Simulation summary

When antiperovskite Nd₃AlC is calculated with r2SCAN, the electronic density of states at the Fermi level N(E_F) is 0.35 per eV per atom. We ran r2SCAN on KPtS₂O₉ (P1̄, triclinic) and found that its electronic density of states at the Fermi level N(E_F) is 0.22 per eV per atom. When YSc₄ (I4/mmm, tetragonal) is calculated with r2SCAN, the electronic density of states at the Fermi level N(E_F) is 1.11 per eV per atom. When SrPdAl₁₁ (C2/m, monoclinic) is calculated with r2SCAN, the electronic density of states at the Fermi level N(E_F) is 0.34 per eV per atom. When Y₂Ni₅Si₃ (Ibam, orthorhombic) is calculated with r2SCAN, the electronic density of states at the Fermi level N(E_F) is 0.56 per eV per atom. We ran r2SCAN+rVV10 on Y5BiTe5 (C2/m) and found that its electronic density of states at the Fermi level N(E_F) is 0.33 per eV per atom. When YSc₂InC (P4/mmm, tetragonal) is calculated with r2SCAN, the electronic density of states at the Fermi level N(E_F) is 0.085 per eV per atom. We ran r2SCAN on V₂WCr (P4/mmm, tetragonal) and found that its electronic density of states at the Fermi level N(E_F) is 0.91 per eV per atom. When DyPtSn (P-62m) is calculated with r2SCAN, the electronic density of states at the Fermi level N(E_F) is 0.29 per eV per atom. We ran r2SCAN on W2Zn9Ga3 (P-3m1) and found that its electronic density of states at the Fermi level N(E_F) is 0.23 per eV per atom. When Ni2RuIr2 (Immm) is calculated with r2SCAN, the electronic density of states at the Fermi level N(E_F) is 1.21 per eV per atom. We ran r2SCAN on Y₃PdCu₂ (Cmmm, orthorhombic) and found that its electronic density of states at the Fermi level N(E_F) is 0.64 per eV per atom. When KOsP (P4/nmm, tetragonal) is calculated with r2SCAN+rVV10, the electronic density of states at the Fermi level N(E_F) is 0.40 per eV per atom. When ordered YAgGe₀.₅Si₀.₅ (P6̄m2, hexagonal) is calculated with r2SCAN, the electronic density of states at the Fermi level N(E_F) is 0.23 per eV per atom. When CaScMg₆ (P4/mmm, tetragonal) is calculated with r2SCAN, the electronic density of states at the Fermi level N(E_F) is 0.70 per eV per atom. When ordered Hf₀.₅Zr₀.₅Ni₅ (Pmmm, orthorhombic) is calculated with r2SCAN, the electronic density of states at the Fermi level N(E_F) is 0.80 per eV per atom.